DFT results

According to r2SCAN, Sr2Pt5Cu5 in Pmmm has a lightness in the CIE L*a*b* color space of 82, a redness (a*) of 0.00, a yellowness (b*) of 3 and a chroma C* of 3.
At the r2SCAN level, Ca2PdZn6 in P-3m1 shows an absorptive part of the interband relative permittivity at 3 eV of 5.8 and an absorptive part of the interband relative permittivity at 5 eV of 4.1.
At the r2SCAN level, the 193Ir nuclear gamma resonance (NGR) spectrum of PtAlIrO6 in P-31c, No. 163 shows a chemical isomer shift of Ir relative to iridium metal of -0.20 mm/s.
At the r2SCAN level, Cu2Au3Ga2 in C2/m, No. 12 shows a Fermi-level DOS projected onto Cu 3d orbitals (per eV per Cu atom) of 0.10, a Fermi-level DOS projected onto Au 5d orbitals (per eV per Au atom) of 0.080, a Fermi-level DOS projected onto Ga 4s orbitals (per eV per Ga atom) of 0.13 and a Fermi-level DOS projected onto Ga 4p orbitals (per eV per Ga atom) of 0.32.
At the r2SCAN level, WFeAl in I4mm, No. 107 shows a small-sphere absorption in water over the 400–700 nm range of 8.8 μm²/μm³ and a small-sphere absorption in water over the 700–1350 nm range of 4.2 μm²/μm³.
At the r2SCAN level, Ba3CaCu in Pm-3m, No. 221 shows an unscreened free-carrier plasma energy ħω_p of 2.36 eV, an energy of the lowest plasmon mode of 6.91 eV, a localized surface plasmon resonance quality factor −ε1/ε2 at 633 nm of 1.3, an opaque-surface solar absorptance α_sol of 36 %, a daylight transmission at 10 nm thickness of 62 % and an avg. Im ε_inter for λ from 800 to 2500 nm of 31.
According to r2SCAN+rVV10, Y8AgGe3Te4 in R-3m has a mean Bader atomic volume of yttrium of 16.8 Å3, a mean Bader atomic volume of silver of 34.5 Å3, a mean Bader atomic volume of germanium of 35.9 Å3 and a mean Bader atomic volume of tellurium of 40.5 Å3.
At the r2SCAN level, Ti3MoB4 in Pm, No. 6 shows a DOS at EF of 0.39 per eV per atom.
At the r2SCAN level, ScNi5As in P4/mmm, No. 123 shows a shear modulus μ of 67.6 GPa, an elastic modulus (E) of 178 GPa, a transverse contraction ratio of 0.32, a theoretical density of 7.71 g cm⁻³, a hydrostatic bulk modulus of 166 GPa and a universal elastic anisotropy index of 0.17.
According to r2SCAN+rVV10, C26H22Br2N2O4 in P-1, No. 2 has a mean Bader charge on carbon atoms of 0.20 e, a mean Bader charge on hydrogen atoms of 0.13 e, a mean Bader charge on oxygen atoms of -1.24 e, a mean Bader charge on nitrogen atoms of -1.35 e and a mean Bader charge on bromine atoms of -0.09 e.
At the GW (G0W0@r2SCAN) level, PtN2 in Pa-3, No. 205 shows a calculated energy gap of 2.23 eV.
According to r2SCAN+U+rVV10, Tl2InVCl6 in P-1, No. 2 has a heat of formation of -1.25 eV/atom.
According to r2SCAN, Ba3Sr4In in P4/mmm, No. 123 has a mean Bader atomic volume of barium of 55.7 Å3, a mean Bader atomic volume of strontium of 51.3 Å3 and a mean Bader atomic volume of indium of 60.1 Å3.
According to r2SCAN, Nd2WC2 in P42/mnm, No. 136 has a N(EF) with SOC of 0.44 per eV per atom.
According to r2SCAN, Ba2Mg3Cu2 in C2/m has a heat of formation of -0.03 eV/atom.
At the r2SCAN+rVV10 level, HgCdI4 in P-4m2, No. 115 shows a Hg 5d orbital occupancy per atom of 10, a mean energy of the filled mercury 5d states measured from the valence band edge of -6.18 eV, a Cd 4d orbital occupancy per atom of 10, a mean energy of the filled cadmium 4d states measured from the valence band edge of -7.98 eV, an I 5p orbital occupancy per atom of 5.5 and a mean energy of the filled iodine 5p states measured from the valence band edge of -1.59 eV.
According to r2SCAN, Y2Au2GeSi in P3m1 has a real permittivity ε′ at 633 nm of -1.0 and an imaginary part of the dielectric function at 633 nm of 28.
According to r2SCAN+rVV10, PaPuSe4 in P4/mmm, No. 123 has a μ0M of 0.37 T and a spin polarization P at the Fermi energy of 100 %.
According to r2SCAN, La2Zn15In2 in R-3m, No. 166 has a distance between nearest zinc atoms of 2.57 Å, a distance between nearest indium atoms of 2.77 Å and a nearest-neighbour La–In distance of 3.16 Å.
At the r2SCAN+rVV10 level, La2AuScTe5 in Cmc21, No. 36 shows a calculated Eg^dir of 0.14 eV and a calculated fundamental gap including spin–orbit effects of 0.13 eV.
At the r2SCAN level, Ca2ZrF8 in I-42m, No. 121 shows a mean Bader charge on calcium atoms of 1.71 e, a mean Bader charge on zirconium atoms of 2.91 e and a mean Bader charge on fluorine atoms of -0.79 e.
At the r2SCAN level, Hf6ZnGa2 in P-62m, No. 189 shows a volume per atom of 19.7 Å³/atom.
According to HSE06, NaMnIn2Cl5 in Cmc21, No. 36 has a magnitude of the largest Mn magnetic moment within atomic spheres of 4.39 Bohr magnetons.
According to r2SCAN, Fe2Ni in Cmcm, No. 63 has a nearest-neighbour Fe–Ni distance of 2.44 Å.